Simulation summary

orthorhombic intermetallic Y2Ir4NiGa3 (No. 21), zinc replacing gallium (Zn(Ga)) (4-fold site), substitution level 1/9 by DFT (r2SCAN) => substitution energy 0.74 eV
In3Al2P3Sb2 (Cm), Ge substituting for P (site 3 of 3), 1 in 9 by DFT-LDA (remark: doubtful: it includes the strain energy of another functional's geometry) => substitution energy 1.25 eV
hexagonal intermetallic Ni2Sn (No. 194), aluminum replacing nickel (Al(Ni)) (11-fold site), substitution level 1/24 by r2SCAN+rVV10 (remark: doubtful: it includes the strain energy of another functional's geometry) => substitution energy 0.96 eV
tetragonal ordered Mg0.5Hg0.5S (No. 122), arsenic replacing sulfur (As(S)), substitution level 1/16 by AM05 (remark: doubtful: it includes the strain energy of another functional's geometry) => substitution energy 2.45 eV
ScInTe3 (Cc), Y substituting for Sc, 1 in 6 by hybrid DFT (HSE06) (remark: doubtful: it includes the strain energy of another functional's geometry) => substitution energy -0.52 eV
trigonal hafnium zirconium titanium nitride HfZr4TiN6 (No. 156), tin replacing zirconium (Sn(Zr)) (site 1 of 4), substitution level 1/16 by r2SCAN+rVV10+SOC => substitution energy 6.65 eV
rutile germanium dioxide, palladium replacing germanium (Pd(Ge)), substitution level 1/16 by hybrid DFT (HSE06) (remark: doubtful: it includes the strain energy of another functional's geometry) => substitution energy 4.38 eV
tetragonal ordered Mg0.375Cd0.375Zn0.25Se (No. 81), antimony replacing cadmium (Sb(Cd)) (site 2 of 2), substitution level 1/6 by SevenNet-l3i5 (machine-learned potential) => substitution energy 1.71 eV
ZnC2O4 (P21/c), Ag substituting for Zn, 1 in 4 by r2SCAN+rVV10 => substitution energy 3.58 eV
tetragonal intermetallic Pt2CuAl (No. 123), scandium replacing platinum (Sc(Pt)), substitution level 1/16 by GAM => substitution energy 0.85 eV
trigonal hafnium vanadium nitride Hf2VN3 (No. 164), titanium replacing vanadium (Ti(V)), substitution level 1/4 by DFT (r2SCAN) (remark: doubtful) => substitution energy -1.75 eV
MgLa3In12 (P4/mmm), Hf substituting for La (site 1 of 2), 1 in 6 by DFT (PBEsol) (remark: doubtful) => substitution energy 1.86 eV
Sr3Fe2GaO9 (P-3m1), Zn substituting for Fe, 1 in 6 by r2SCAN+rVV10 => substitution energy 2.22 eV
TaSi2 (P3212), Co substituting for Ta, 1 in 9 by r2SCAN+rVV10 => substitution energy 2.40 eV
trigonal calcium copper zinc antimonide Ca3Cu2Zn2Sb4 (No. 164), gallium replacing zinc (Ga(Zn)), substitution level 1/6 by DFT (r2SCAN) => substitution energy 0.77 eV
monoclinic ordered Hg0.5Zn0.5S0.75Se0.25 (No. 8), iodine replacing selenium (I(Se)), substitution level 1/4 by r2SCAN+rVV10 (remark: doubtful: it includes the strain energy of another functional's geometry) => substitution energy 1.03 eV